Y3Mg3AuZn2 (P-62m) by r²SCAN -> resistivity times mean free path along worst axis 25.9 ×10⁻¹⁶ Ω m²